Computed values

YbSb2O4Br (P4/mmm) by BEEF-vdW => electronic density of states near the Fermi level (within about 0.4 eV) 0.294 states/eV per atom
InTi4 (Immm), (010) surface plane, film thickness 5.8 Å by HSE => calculated electronic band gap 0.00 eV